Formula	Space group	Method	Result
CsYbBr3 (cesium ytterbium bromide)	Pm-3m, cubic	r²SCAN+rVV10	elastic modulus c11 60.4 GPa; elastic modulus c12 8.1 GPa; elastic modulus c44 9.7 GPa
Ca6N3I2Br	P-3m1, trigonal	r2SCAN meta-GGA	occupation n_2p per N atom 4.9; mean energy of the filled nitrogen 2p states measured from the valence band edge -0.41 eV; occupation n_5p per I atom 5.7; mean energy of the filled iodine 5p states measured from the valence band edge -2.96 eV; occupation n_4p per Br atom 5.7; mean energy of the filled bromine 4p states measured from the valence band edge -3.99 eV
CaMgAu intermetallic	P-62m, hexagonal	r2SCAN meta-GGA	mean atomic volume 23.5 Å³ per atom
TiOsGe (titanium osmium germanide)	Ima2, orthorhombic	r2SCAN meta-GGA	mean atomic volume 15.0 Å³ per atom
RbMn3AlO8 (rubidium manganese aluminum oxide)	Cm, monoclinic	r²SCAN+U	electron DOS mass m_de 12 m0; effective density of states in the conduction band at room temperature 1.1e+21 cm⁻³; energy of the next same-spin conduction band above the lowest conduction band 0.06 eV; m_h 15 m0; m_dh* 9.3 m0; effective density of states in the valence band at room temperature 7.1e+20 cm⁻³
Fe5O2F8	P2_1/c, monoclinic	r²SCAN+U	first-neighbor distance r(Fe–O) 1.83 Å; first-neighbor distance r(Fe–F) 1.98 Å
Pd3Sb2Se2	C2/m, monoclinic	r2SCAN meta-GGA	occupation n_4d per Pd atom 9.1; palladium 4d band centre (filled states only, Fermi level at zero) -3.57 eV; occupation n_5s per Sb atom 1.8; antimony 5s band centre (filled states only, Fermi level at zero) -9.34 eV; occupation n_5p per Sb atom 3.0; antimony 5p band centre (filled states only, Fermi level at zero) -3.62 eV
Ba2IrAuGe	P4/nmm	r2SCAN meta-GGA	elastic modulus c11 89.8 GPa; elastic modulus c12 36.5 GPa; elastic modulus c13 23.1 GPa; elastic modulus c33 31.0 GPa; elastic modulus c44 3.3 GPa; elastic modulus c66 44.9 GPa
Ac2AsH2Cl	P-3m1	r2SCAN meta-GGA	electric field gradient V_zz at H -0.30 ×10²¹ V/m²; EFG asymmetry parameter η at the H site 0.00; absolute value of the nuclear quadrupole coupling constant of hydrogen 0.020 MHz; maximum hydrogen nuclear quadrupole resonance (NQR) frequency 0.015 MHz; electric field gradient V_zz at Cl 1.24 ×10²¹ V/m²; EFG asymmetry parameter η at the Cl site 0.00
Tl3GdBr6 (thallium gadolinium bromide)	C2, monoclinic	r²SCAN+rVV10	occupation n_6s per Tl atom 1.9; mean energy of the filled thallium 6s states measured from the valence band edge -3.42 eV; occupation n_6p per Tl atom 0.8; occupation n_5d per Gd atom 1.7; occupation n_4f per Gd atom 7.1; mean energy of the filled gadolinium 4f states measured from the valence band edge -4.19 eV
Ca5N2S2	C2/m, monoclinic	r2SCAN meta-GGA	m_e* 0.41 m0
Sc4CuC2S	P-6m2, hexagonal	r2SCAN meta-GGA	optical reflectivity R at 450 nm 51 %; optical reflectivity R at 550 nm 47 %; optical reflectivity R at 633 nm 44 %; optical reflectivity R at 650 nm 43 %
C20H30Cl2O2P2Pt	P-1	HSE06 hybrid DFT	calculated direct gap E_g^dir 4.29 eV; calculated E_g (with SOC) 4.18 eV; calculated minimum vertical band gap in the presence of SOC 4.22 eV
Ti2NbSi (titanium niobium silicide)	P4/mmm, tetragonal	r2SCAN meta-GGA	average Bader charge of Ti 0.97 e; average Bader charge of Nb -0.32 e; average Bader charge of Si -1.61 e
KMo2S4	P2	r2SCAN meta-GGA	VB1–VB2 splitting 0.01 eV
Tl3AsSe4	Pnma, orthorhombic	r²SCAN+rVV10	occupation n_6s per Tl atom 1.9; mean energy of the filled thallium 6s states measured from the valence band edge -4.44 eV; occupation n_6p per Tl atom 1.0; occupation n_4s per As atom 1.5; mean energy of the filled arsenic 4s states measured from the valence band edge -12.48 eV; occupation n_4p per As atom 2.9
CrFe intermetallic	P4/nmm, tetragonal	r2SCAN meta-GGA	imaginary part of the interband dielectric function at 3 eV 26; imaginary part of the interband dielectric function at 5 eV 8.3
Fr2KAt3	P-3m1, trigonal	r²SCAN+rVV10	formation energy -1.49 eV/atom
V2P5O16	P2/c, monoclinic	r²SCAN+U	mean Bader basin volume V_Bader of V 7.2 Å³; mean Bader basin volume V_Bader of P 2.8 Å³; mean Bader basin volume V_Bader of O 16.0 Å³
Ca2InGe2	P4/mbm	r2SCAN meta-GGA	formation energy -0.62 eV/atom
Ca2AgAu4Ga3 intermetallic	P-4m2, tetragonal	r2SCAN meta-GGA	imaginary part of the interband dielectric function at 3 eV 4.6; imaginary part of the interband dielectric function at 5 eV 5.9
YPt3P (yttrium platinum phosphide)	I4mm, tetragonal	r2SCAN meta-GGA	modulus of rigidity 66.2 GPa; Young's modulus 177 GPa; Poisson's ratio (μ) 0.34; density 13.5 g/cm^3; incompressibility K 184 GPa; elastic anisotropy (universal index) 0.35
SrAg2BS4	I-42m	r2SCAN meta-GGA	average Bader charge of Ag 0.43 e; average Bader charge of Sr 1.56 e; average Bader charge of B 1.65 e; average Bader charge of S -1.02 e
Y2PdSn3 intermetallic	Cm, monoclinic	r2SCAN meta-GGA	DOS at E_F with SOC 0.59 per eV per atom